Formula  Symmetry  System  Theory  Result
tetragonal Al1 In1 N4 Sc2  P4mm  -  HSE06  lattice parameter a 3.158 Å; c-axis length 8.804 Å; theoretical density 5.443 g/cm³; average nearest-neighbor distance ⟨dNN⟩ 2.123 Å; minimum interatomic distance 2.059 Å
Ca2PtPd3Si4  C222  Bi substituting for Si (site 3 of 3), 1 in 12  r²SCAN  lattice parameter a 5.907 Å; cell parameter along the b axis 5.942 Å; c-axis length 10.22 Å; doped-site bond distance d_avg, averaged over the 5 nearest neighbours 2.799 Å; ΔV/V (per-atom volumes) 3.187 %
niobium disulfide  -  nanosheet  r²SCAN  lattice parameter a 3.394 Å; thickness d from the bottommost to the topmost atom 3.039 Å
hexagonal Cu5 Zr1  P6/mmm  -  r²SCAN  lattice parameter a 4.824 Å; c-axis length 4.063 Å
In6Al2P5As3  P1  Fe substituting for Al (next to 2 As and 2 P), 1 in 4  r²SCAN  lattice parameter a 4.148 Å; cell parameter along the b axis 7.182 Å; c-axis length 14.37 Å; doped-site bond distance d_avg, averaged over the 4 nearest neighbours 2.419 Å; ΔV/V (per-atom volumes) -0.173 %
r-TiAl2  -  antimony dopant on a titanium site, 1-in-8 replacement  r²SCAN  lattice parameter a 3.978 Å; c-axis length 24.58 Å; doped-site bond distance d_avg, averaged over the 12 nearest neighbours 2.904 Å; ΔV/V (per-atom volumes) 3.190 %
rhombohedral Ni7 Pd1  R-3m  -  PBEsol  lattice parameter a 2.512 Å; c-axis length 48.46 Å
rhombohedral Ag3 N1 O3 Se1  R3c  phosphorus dopant on a selenium site, 1-in-4 replacement  r²SCAN  lattice parameter a 8.410 Å; c-axis length 11.41 Å; doped-site bond distance d_avg, averaged over the 4 nearest neighbours 1.576 Å; ΔV/V (per-atom volumes) -2.476 %